C6H6IP in P21/m, external pressure of 1 GPa by r2SCAN+D3(BJ) -> mh* (harmonic average over directions) 1.890 m_e
Pb2TiSnO6 in Fm-3m by r2SCAN+rVV10 -> mh* (harmonic average over directions) 0.557 m_e
C10O10Re2 in C2/c by rVV10 (remark: doubtful) -> mh* (harmonic average over directions) 3.872 m_e
Ba2MgMoO6 in Fm-3m by HSE06 (remark: doubtful: two programs disagree under PBEsol) -> mh* (harmonic average over directions) 1.751 m_e
CrAlF6 in Fm-3m, at the lattice parameters of MoAlF6 by PBEsol (remark: doubtful) -> mh* (harmonic average over directions) 5.109 m_e
BaAl2HfO6 in P4/mmm by r2SCAN -> mh* (harmonic average over directions) 2.015 m_e
Ca2Pb2SbPAs2 in P1 by r2SCAN -> mh* (harmonic average over directions) 0.442 m_e
SrHOCl in P63mc, +1.5% (11-20) biaxial strain by r2SCAN (remark: doubtful) -> mh* (harmonic average over directions) 3.697 m_e
Nb3VS10 in Pm by r2SCAN+D3(BJ) -> mh* (harmonic average over directions) 0.385 m_e
SrHfTeO6 in P312 by r2SCAN (remark: doubtful) -> mh* (harmonic average over directions) 5.136 m_e
Mg3CdN2O in P4/mmm by HSE06 (remark: doubtful) -> mh* (harmonic average over directions) 1.069 m_e
wurtzite-derived Mg2PN3, +2.4% (100) biaxial strain by mBEEF -> mh* (harmonic average over directions) 1.225 m_e
CaTiO3 in P4/mbm by LDA -> mh* (harmonic average over directions) 1.089 m_e
C5H4N2O3S2 in P-1, -2.4% (001) biaxial strain by r2SCAN+D3(BJ) (remark: doubtful) -> mh* (harmonic average over directions) 1.757 m_e
ScInTa2O8 in P2 by mBEEF (remark: doubtful) -> mh* (harmonic average over directions) 2.781 m_e
Ti3Si4C7 in R3m, +2.4% (0001) biaxial strain by PBEsol -> mh* (harmonic average over directions) 2.934 m_e, strain energy 16.64 meV atom⁻¹, direction-averaged in-plane stress σip (positive for tension) 9.431 GPa